{"compound": "rock-salt INa", "system": "(110) slab, slab thickness = 11.3 Å", "method": "DFT-PBE", "surface energy [J/m²]": 0.19}